DFT results

- the reaction TiCpCl3* → TiCl3* + (Cp)* on Al-terminated γ-TiAl(110) precovered with 6.6 H per nm², 1.37 nm² cell: harmonic transition-state theory on RPBE//rev-vdW-DF2 (remark: the layer rearranges into a lower form than its reference; counts from the reactant's rearranged layer; the top may be too high, as its layer is in a higher form than the reactant's; DFT didn't follow the whole path; may be too fast, as any rise to the separated fragments isn't counted) log10 of the forward rate constant in s⁻¹ (200 °C) -0.7, log10 of the forward rate constant in s⁻¹ (300 °C) 1.7, log10 of the forward rate constant in s⁻¹ (400 °C) 3.3
- amorphous In2O3, O atom (bonded to 4 In; 2.49 Å from the defect) at an O vacancy (charge +2; the missing O was bonded to 3 In; nearest metals In at 2.2 Å, In at 2.4 Å, In at 2.6 Å, In at 3.0 Å and In at 3.4 Å): HSE06 on r2SCAN geometries (remark: such values missed their lab check; a learned potential made the glass) quadrupole coupling C_Q of ¹⁷O 2.63 MHz
- gas-phase dissociative electron attachment e⁻ + VO(OEt)3 → V(OEt)3 + O⁻: r2SCAN-D4//ωB97X-D3(BJ) (remark: not checked against measurements) thermochemical threshold energy at 0 K 5.34 eV
- α-cristobalite SiO2(101) with a single-silanol density of 4.9 nm⁻², band of the bend of OH bonded to Si (mixed with the Si-O stretch of OH bonded to Si; motion of the slab's own bonds; the higher in wavenumber of 2 such; 4 modes per cell) at the reacting site before the step O-SiMe3* + Al2Me6 → O-Al2Me5* + SiMe4 (earlier: SiMe3(NMe2) binds at O-H and loses NMe2 as HNMe2), 1.6 nm² cell: r2SCAN+rVV10 (remark: such values missed their lab check in r2SCAN+rVV10) harmonic wavenumber (intensity-weighted mean) 983 cm-1
- magnesium monoxide (MgO), (N(O)–B(Mg)) defect complex, charge -2: DFT-r2SCAN (remark: such values missed their lab check, which had only other elements; the frozen core may make Mg's shifts 10 to 20% too large) initial-state Mg 2p binding-energy shift from the perfect crystal (mean over 2 atoms 2.2 Å from the defect's centre) -0.69 eV, initial-state Mg 2p binding-energy shift from the perfect crystal (mean over 2 atoms 2.3 Å from the defect's centre) -0.69 eV, initial-state Mg 2p binding-energy shift from the perfect crystal (one atom 2.7 Å from the defect's centre) -0.68 eV, initial-state Mg 2p binding-energy shift from the perfect crystal (one atom 3.2 Å from the defect's centre) -0.75 eV, initial-state Mg 2p binding-energy shift from the perfect crystal (mean over 3 atoms 4.5 Å from the defect's centre) -1.07 eV
- amorphous In-Ga-Zn oxide (In:Ga:Zn = 1:4:1), O atom (bonded to 2 In, 1 Ga and 1 Zn; 3.26 Å from the defect) at interstitial H (charge -1; as a hydroxyl; nearest metals Ga at 2.5 Å, In at 2.7 Å, In at 2.8 Å, In at 3.2 Å and Ga at 3.2 Å): LAK on r2SCAN geometries (remark: such values missed their lab check; a learned potential made the glass; metals trap two of the electrons, and in HSE06 such forms are almost never as stable as charge +1) quadrupole coupling C_Q of ¹⁷O -2.95 MHz
- bare C54-TiSi2(001), surface Ti atom (bonded to 8 Si, and to Al of the adsorbate; level with the adsorbate-free surface's top heavy atom) beside reacted AlHMe2 (split into C2H6Al (on Si and Ti) and H (on Si and Ti)), coverage 0.64 per nm²: r2SCAN ΔSCF on r2SCAN+rVV10 geometries (remark: its lab check passed, but had no case like this; the thin slab distorts; the surface is metastable, as it has a lower form; its calibration, in a metal, may not carry over; other products may be lower) core-level Ti 2p3/2 binding energy (from the Fermi level, calibrated to one measured line) 453.95 eV
- zinc-blende AlP (space group F-43m), Ag on Al's site: r2SCAN with HSE06 band edges highest stable charge 1 e, lowest stable charge -2 e
- Ta in place of one N atom in the top plane of the N-terminated ε-TaN(10-11) surface, Ta relaxes off the site: rev-vdW-DF2 (remark: this method missed its lab check on pure metals) substitution energy (Ta taken from solid Ta, N returned to gaseous NH3 minus 3/2 H2) 3.96 eV
- monoclinic zirconium(IV) oxide (space group P2_1/c), (H(i)–Al(Zr)) defect complex, charge -1, spin 1/2, about C1 symmetry, nucleus: Zr with 7 O at 2.05 to 2.30 Å, 5.79 Å from the atom with the most spin: r2SCAN on HSE06 geometries (remark: not checked against measurements; this charge is never the stable one) quadrupole coupling eQVzz/h of ⁹¹Zr -24.4 MHz
- Mg-doped GaSb (F-43m, 2.7×10²⁰ cm⁻³, 1.56% of Ga sites substituted), periodic array of neutral dopants, at the undoped r2SCAN+rVV10 lattice, no spin-orbit coupling: DFT-r2SCAN (remark: not checked against measurements) Fermi level below the valence band edge 0.158 eV, Fermi level below the conduction band edge 0.668 eV
- gas-phase ligand exchange AlF3 + Al(N(CH3)2)3 → Al(N(CH3)2)F2 + Al(N(CH3)2)2F: ωB97X-D3(BJ) Al-N distance (new bond in the first product) 1.75 Å, Al-N Mayer bond order (new bond in the first product) 1.23, Hirshfeld charge on the Al in the first product 0.73 e, Al-F distance (new bond in the second product) 1.66 Å, Al-F Mayer bond order (new bond in the second product) 1.05, Hirshfeld charge on the Al in the second product 0.64 e
- zinc monoxide (ZnO), Pb(Zn) center, neutral, 1e20 defects/cm³: r2SCAN + T-matrix and Boltzmann transport (remark: this method missed its lab check) lattice thermal conductivity at 300 K (perpendicular to c) 23.6 W/(m K), lattice thermal conductivity at 300 K (along c) 28.0 W/(m K)
- shorted metal-ferroelectric-metal structure of Pca2_1 HfO2(111) with Ru(0001) as top and bottom electrodes, 6 cation planes thick, hcp Ru strained to fit the film, abrupt single-domain model, polarization counted from cubic fluorite, polarized from bottom to top, with one O vacancy just above cation plane 4 from the bottom (by its place in the cubic fluorite), on a site that is fourfold in the bulk, one per 45 Å², neutral cell: PBEsol with a finer k-mesh on r2SCAN+rVV10 geometries (remark: not checked against measurements) vacancy formation energy (relative to O2 at 0 K, uncorrected) 6.20 eV
- amorphous Ga-Zn oxide (Ga:Zn = 2:1), O atom (neighbours Ga at 1.84 Å (which has 5 O), Zn at 1.90 Å (4 O), Zn at 1.93 Å (3 O)), defect-free, quenched sample 8, 1 eV broadening, energy scale calibrated to ZnO's measured peak: r2SCAN with half a core hole (remark: not checked against measurements; a learned potential made the glass) peak cross-section of the O K-edge absorption (1st of 2 peaks) 1.47 Mb, peak cross-section of the O K-edge absorption (2nd of 2 peaks) 0.48 Mb
- monoclinic hafnium(IV) oxide (space group P2_1/c), (Sc(Hf)–S(O)) defect complex, charge 0, spin 1/2, on the O site with 3 Hf at a mean 2.08 Å, about C1 symmetry, nucleus: Hf with 6 O at 2.04 to 2.21 Å and 1 S at 2.85 Å, 2.85 Å from the atom with the most spin: DFT-HSE06 (remark: this charge is never the stable one) net spin on the atom (in its Voronoi cell) 0.026 electrons, net p spin on the atom (in its PAW sphere) 0.001 electrons, net d spin on the atom (in its PAW sphere) 0.012 electrons
- a-InZnO (In:Zn = 1:3), O atom (bonded to 2 In and 2 Zn; 2.90 Å from the defect) at an O vacancy holding one H (charge -1; as H on metal; the missing O was bonded to 1 In and 3 Zn; nearest metals In at 1.5 Å, Zn at 1.8 Å, Zn at 1.9 Å, Zn at 2.2 Å and In at 3.3 Å): LAK on r2SCAN geometries (remark: such values missed their lab check; a learned potential made the glass; it may ionize in a larger cell; metals trap two of the electrons, and in HSE06 such forms are almost never as stable as charge +1) quadrupole coupling C_Q of ¹⁷O 1.47 MHz
- TaAl3 (space group I4/mmm), D022 structure, in shear on (001) along [110], other stresses relaxed: DFT-PBEsol (remark: not checked against measurements; in r2SCAN an instability sets in before the peak) engineering shear strain at the peak stress 24.5 %
- product complex of the gas-phase ligand exchange PtH(CH3)2Cp + AlH3 → PtH2(CH3)Cp + AlH2(CH3), singlet: ωB97X-D3(BJ) Pt-C distance (bond that the reaction breaks) 3.93 Å, Pt-C Mayer bond order (bond that the reaction breaks) 0.00, Al-H distance (bond that the reaction breaks) 2.09 Å, Al-H Mayer bond order (bond that the reaction breaks) 0.16, Pt-H distance (bond that the reaction forms) 1.56 Å, Pt-H Mayer bond order (bond that the reaction forms) 0.70
- amorphous hydrogenated silicon carbide (a-SiC:H) containing 42 at.% hydrogen (Si40C44H60 model), reaction Si-CH3 + CH3OH → Si-OCH3 + CH4 of one molecule with one Si-CH3 bond, at one 1.85 Å bond picked for a low transition state, with the attacked Si bonded to 4 C, and the leaving C to 3 H and 1 Si at angles of 105°, 111° and 116° to the bond: rev-vdW-DF2 on r2SCAN+rVV10 geometries (remark: not checked against measurements; the glass is a bond-switching model) energy of the molecule beside the bond before it reacts (relative to the free gas and the empty glass) 0.22 eV
- hafnium zirconate (HfZrO4) (space group Pc), (N(O)–F(O)) defect complex, polar orthorhombic phase, Hf and Zr in alternate (001) planes, charge -1, spin 1/2, on the O site with 1 Hf and 2 Zr at a mean 2.11 Å and the O site with 2 Hf and 2 Zr at a mean 2.19 Å, about C1 symmetry, nucleus: O with 2 Hf at 2.13 to 2.18 Å and 2 Zr at 2.14 to 2.18 Å, 2.18 Å from the atom with the most spin: r2SCAN on HSE06 geometries quadrupole coupling eQVzz/h of ¹⁷O -0.85 MHz, net spin on the atom (in its Voronoi cell) 0.077 electrons
- amorphous In-Ga oxide (In:Ga = 3:1), In atom (with a share of the trapped electrons; neighbours O at 2.14, 2.22, 2.24, 2.24 and 2.26 Å; nearest metal Ga at 3.15 Å; 1.98 Å from the defect) at an O vacancy (charge 0; the missing O was bonded to 3 In and 1 Ga; nearest metals Ga at 1.6 Å, In at 2.0 Å, In at 2.3 Å, In at 2.7 Å and Ga at 3.4 Å): DFT-r2SCAN (remark: not checked against measurements; a learned potential made the glass; it may ionize in a larger cell; with the core hole its sign may differ) initial-state In 1s binding-energy shift (relative to its element's mean in the defect-free film) 0.29 eV, initial-state In 1s binding-energy shift (relative to the same atom without the defect) 0.25 eV
- cubic zirconium(IV) carbide (ZrC) (space group Fm-3m), Si diffusing by the vacancy mechanism, on C's site, paired with a vacancy of C: RPBE on r2SCAN geometries (remark: the same calculation in r2SCAN missed its lab check) activation energy of diffusion at a fixed vacancy concentration 2.35 eV
- wurtzite GaN (space group P63mc), O on N's site next to Sc on Ga's site, in its lowest form at each charge: DD-r2SCAN (remark: not checked against measurements) relaxation volume (charge +1, Fermi level at the valence band top) 5.7 Å³, relaxation volume (charge +1, Fermi level at the conduction band bottom) 11.8 Å³, slope of the formation energy with tensile biaxial strain in the (001) plane (charge +1, Fermi level at the valence band top) -184 meV/%, slope of the formation energy with tensile strain under uniaxial stress along [100] (charge +1, Fermi level at the valence band top, minimum over orientations) -68 meV/%, slope of the formation energy with tensile strain under uniaxial stress along [100] (charge +1, Fermi level at the valence band top, maximum over orientations) -50 meV/%